We ran rev-vdW-DF2 on the SiN(CH₂CH(CH₃)(O))(CH₃)₂ surface species on nickel (111) and found that its shortest interfacial O–Ni bond, adsorbate O to surface Ni is 1.98 Å, its shortest interfacial Si–Ni bond, adsorbate Si to surface Ni is 2.11 Å, its C–C bond distance in the adsorbate is 1.53 Å, its intramolecular C–O bond length of the adsorbed species is 1.43 Å, its maximum C–N bond distance in the adsorbate is 1.51 Å and its intramolecular N–Si bond length of the adsorbed species is 2.04 Å.